First-principles data

| Crystal | Symmetry | System | experiment | Functional | Remark | Result |
|---|---|---|---|---|---|---|
| amorphous Ga-Zn oxide (Ga:Zn = 1:1) | - | Ga atom (neighbours O at 1.84, 1.86 and 1.91 Å; H at 1.61 Å; nearest metal Ga at 2.86 Å; 1.55 Å from the defect) at an O vacancy holding one H (charge 0; as H on metal; the missing O was bonded to 2 Ga and 1 Zn; nearest metals Ga at 1.6 Å, Ga at 2.0 Å, Zn at 2.2 Å, Ga at 3.3 Å and Ga at 3.5 Å) | - | HSE06 on r2SCAN geometries | not checked against measurements; a learned potential made the glass; it may ionize in a larger cell; this method's Ga and In couplings were 30 to 70% too small in two measured radicals; the isotropic part lacks core polarization; this form is never the stable one in HSE06 | isotropic ⁶⁹Ga hyperfine coupling -102 MHz; principal ⁶⁹Ga hyperfine value (smallest in size) -86.0 MHz; principal ⁶⁹Ga hyperfine value (middle in size) -107 MHz; principal ⁶⁹Ga hyperfine value (largest in size) -112 MHz |
| B dopant in an interstitial position at the Σ5 [001](310) symmetric tilt grain boundary in RuAl of CsCl type | - | one segregated atom for every 0.84 nm² of boundary | - | r2SCAN | not checked against measurements | Rice-Wang change in the work of separation per solute atom (negative if embrittling) (solute left where the cleavage finds it) 0.37 eV; change in the work of separation per area (solute left where the cleavage finds it) 0.07 J/m²; free-surface segregation energy from an interstitial site in bulk RuAl (negative if bound) (solute left where the cleavage finds it) -0.98 eV |
| WSi2 | I4/mmm | (103) surface, axes: 3.2 × 3.2 × 7.9 Å | WSi2 (I4/mmm): work function = 4.62 eV | RPBE//rev-vdW-DF2 | not checked against measurements | work function 4.41 eV |
| Nb-doped 2H-MoTe2 (P63/mmc) with 3.12% of Mo sites substituted (4.1×10²⁰ cm⁻³) | - | bulk layered compound, periodic impurities in the neutral charge state, lattice vectors from r2SCAN+rVV10 before doping, SOC off | - | r2SCAN on r2SCAN+rVV10 geometries | the same calculation in HSE06 missed its lab check | optical effective mass along c (undoped host with as many holes in rigid bands) 2.65 m_e; optical effective mass perpendicular to c (undoped host with as many holes in rigid bands) 1.06 m_e |
| gas-phase reaction SnH3(OMe) → SnH2(OMe) + H | - | - | - | a collision-limit estimate on r2SCAN-D4//PBE0-D3(BJ) | not checked against measurements | log10 of an upper bound on the high-pressure rate constant in s⁻¹ (200 °C) -15.6; log10 of an upper bound on the high-pressure rate constant in s⁻¹ (300 °C) -9.9; log10 of an upper bound on the high-pressure rate constant in s⁻¹ (400 °C) -5.9 |
| polar Pca2₁ phase of ZrO2 doped with N on 6.25% of anion sites and compensated by vacancies on 3.12% of O sites | - | variable-cell relaxation to zero stress, Zr32O58N4 supercell | - | r2SCAN+rVV10 | the polar phase is strongly distorted; a more distorted form of the stress-free polar phase is lower | volume per cation site 33.92 Å³; mean polar displacement of the anions from their fluorite sites 0.220 Å |
| Si–O bond cleavage in Si(OSiH3)(OH)2-OH (a cluster model of SiO2) by H3PO4 in aqueous solution | - | extra explicit waters: 3, etchant: 1 M, mechanism: associative | - | PBE0-D3(BJ)/SMD//B3LYP-D4 | this method missed its lab check | Gibbs energy barrier at 25 °C (largest rise from the reactants or any minimum reached first) 54.0 kJ/mol; log10 of the Eyring rate per bond in s⁻¹ (25 °C, 1 mol/L of etchant) 3.3 |
| BaGaGe | P6_3/mmc, hexagonal | structure optimized with r2SCAN | - | PBEsol | - | ballistic conductance per area (across the (0001) plane) 0.288 ×10¹⁵ S/m²; ballistic conductance per area (across the (10-10) plane) 0.350 ×10¹⁵ S/m²; ballistic conductance per area (across the (11-20) plane) 0.356 ×10¹⁵ S/m²; ballistic conductance per area (across the (10-11) plane) 0.349 ×10¹⁵ S/m² |